{"formula": "ScMn2SiC", "sg": "Cmcm", "xc": "r2SCAN meta-GGA", "mean interband ε2 from 800 to 2500 nm": 29}